{"compound": "Mg2Hg2Te3I2", "space_group": "I-4m2", "method": "r²SCAN+rVV10", "bulk modulus [GPa]": 22}
{"compound": "Cs2In2As3", "space_group": "C2/m", "method": "DFT (r2SCAN)", "density [g/cm³]": 4.72, "energy above competing phases [meV/atom]": 56, "cohesive energy [eV/atom]": 2.61}
{"compound": "BaSnTeO6", "space_group": "P312, #149", "method": "Boltzmann equation in the hybrid HSE06", "share of the lattice thermal conductivity that is tunnelling between modes at 300 K by the Boltzmann equation in HSE06 [%]": 1.94, "ratio of the best direction's lattice thermal conductivity to the worst's at 300 K by the Boltzmann equation in HSE06": 2.16, "lattice thermal conductivity in its worst direction at 300 K by the Boltzmann equation in HSE06 [W/(m K)]": 3.85, "mean width of the phonons, as a share of their frequency, at 300 K by the Boltzmann equation in HSE06 [%]": 0.99, "mean lattice thermal conductivity in HSE06 at 300 K [W/(m K)]": 6.8}
{"compound": "U2Fe3Co", "space_group": "R-3m", "method": "DFT (r2SCAN)", "ratio of the second-greatest to the greatest of the three principal plasma energies": 0.94, "share of sunlight that a flat surface absorbs [%]": 36, "transmittance of daylight through a film 10 nm thick [%]": 15, "plasmonic quality −ε1/ε2 at 633 nm": 0.03, "reflectance at 633 nm [%]": 61, "contrast of the reflectance between polarisations at 633 nm [points]": 2}
{"compound": "MgH2Te2", "space_group": "P-3m1", "method": "r²SCAN+rVV10", "formation energy [eV/atom]": -0.23}
{"compound": "ZnAlP2N5", "space_group": "Cm, #8", "system": "temperature: 300, grain: 20", "method": "Boltzmann equation in r²SCAN", "mean lattice thermal conductivity at 300 K by the Boltzmann equation in r2SCAN [W/(m K)]": 44.81, "lattice thermal conductivity in its worst direction at 300 K by the Boltzmann equation in r2SCAN [W/(m K)]": 30.41, "ratio of the best direction's lattice thermal conductivity to the worst's at 300 K by the Boltzmann equation in r2SCAN": 2.07, "mean width of the phonons, as a share of their frequency, at 300 K by the Boltzmann equation in r2SCAN [%]": 0.57, "share of the lattice thermal conductivity that is tunnelling between modes at 300 K by the Boltzmann equation in r2SCAN [%]": 0.28, "mean lattice thermal conductivity in r2SCAN at 300 K in grains of 20 nm [W/(m K)]": 10.0}
{"compound": "Cs2Tl2PtSn2Te9", "space_group": "Fmmm, #69", "method": "r²SCAN+rVV10", "bulk modulus [GPa]": 23}
{"compound": "(210)-oriented PrRu4B4 surface", "space_group": "P4_2/n, #86", "method": "DFT (r2SCAN)", "surface energy [J/m2]": 2.30}